ωB97M-V/SMD//B3LYP-D4 with 12 explicit outer waters predicts that the aqueous equilibrium [PtCl(OH)5]²⁻ + Cl⁻ + H⁺ ⇌ [PtCl2(OH)4]²⁻ + H2O (remark: not checked against measurements, and ωB97M-V/SMD's mean absolute error on binding constants is 1.8 log units) has a log10 of the equilibrium constant at 25 °C of 5.5 and a standard Gibbs energy of reaction at 25 °C of -31.2 kJ/mol.
RPBE//rev-vdW-DF2 gives the reaction 11/3 TiSi2(s) + Ti(C6H6)2(g) → 22/3 SiC(s) + 14/3 TiC(s) + 6 H2(g) (remark: this method missed its lab check, putting depositions too far uphill) an electronic reaction energy of -3.39 eV, a reaction free energy with each gas at 1 bar (200 °C) of -6.87 eV, a reaction free energy with each gas at 1 bar (300 °C) of -7.31 eV and a reaction free energy with each gas at 1 bar (400 °C) of -7.76 eV.